First-principles data

* Ga₇N₂P₅ (I4̄m2, #119): r2SCAN lattice constant a 3.681 Å, lattice constant c 35.90 Å
* AlGa₆P₃As₄ (Cm, #8), neutral P vacancy (site 1 of 3), 42-atom supercell, referenced to the pure elements: r2SCAN formation energy 3.75 eV
* Sn₁₂CuAu₆ (101̄1) (R3̄, #148), 7.7-Å-thick slab: HSE06 (remark: doubtful: it includes the strain energy of another functional's geometry) surface energy 0.56 J/m2
* Pd₁₂NbTaSc₂ (I4/mmm, #139): r2SCAN density 10.99 g/cm³, mean distance to the nearest neighbour 2.766 Å, lattice constant a 5.587 Å, lattice constant c 15.88 Å, mean distance from Nb to its 12 nearest neighbours 2.772 Å, mean distance from Ta to its 12 nearest neighbours 2.768 Å
* CuLa₂Si (112̄0) (R3m, #160), 6.3-Å-thick slab: r2SCAN density of states within about 0.2 eV of the Fermi level 0.835 states/eV per atom
* MgRb₂Cl₂Br₂ (100) (I4/mmm, #139), 12.5-Å-thick slab: r2SCAN computed smallest direct gap 4.678 eV
* RuNbP (010) (Pnma, #62), 3.7-Å-thick slab: r2SCAN work function 4.46 eV
* RhScGe (Pnma, #62), Hf substituting for Sc, 1 in every 8 substituted: HSE06 substitution energy 0.45 eV